First-principles data

Compound & Symmetry & Theory & Remark & Highest phonon wavenumber at q = 0 (without LO–TO splitting) [1/cm] \\
\hline
Ca2Co3Zn & R-3m & MACE-MPA-0 (machine-learned potential) & without LO-TO splitting & 201 \\
Ag₄SnSb & P4/mmm & PET-OMat-S (machine-learned potential) & without LO-TO splitting & 138 \\